{"compound": "InSb2O4Br", "space_group": "P4/mmm", "method": "hybrid DFT (HSE06)", "volume [Å³ per atom]": 15.7}
{"compound": "PtRhB2", "space_group": "I-4m2", "method": "DFT (PBEsol)", "volume [Å³ per atom]": 13.2}
{"compound": "Na2Pd3Se4", "space_group": "Fmmm", "method": "HISS", "volume [Å³ per atom]": 23.3}
{"compound": "TiZr2Pt", "space_group": "Ama2", "method": "hybrid DFT (HSE06)", "volume [Å³ per atom]": 18.6}